Simulation summary

r2SCAN meta-GGA gives Th$_{4}$GeAs$_{3}$ in #221 a density of 9.27 g/cm^3, an energy relative to competing phases of -3 meV atom⁻¹, a crystal binding energy relative to isolated atoms of 5.98 eV per atom and a density of states at the Fermi energy of 0.51 per eV per atom.

HSE06 hybrid DFT predicts that WO(P2O7) in C2/m has a calculated smallest direct band-gap energy E$_{g}$,dir of 3.62 eV.

r2SCAN+rVV10 predicts that the (010) surface of CaNiIn4 in Cmcm (no spin) has an E$_{vac}$ − E$_{F}$ of 4.14 eV.

r2SCAN+rVV10 gives ScNi$_{4}$Zn intermetallic in #216 a bulk modulus B of 174 GPa.